Calculated properties

At the r2SCAN level, H-doped Σ5 (310)[001] symmetric tilt grain boundary in fcc Rh (1.09 solute atoms per nm²) (remark: this method missed its lab check) shows a segregation energy from its most stable site in bulk Rh (negative if bound) (most stable site) of -0.36 eV.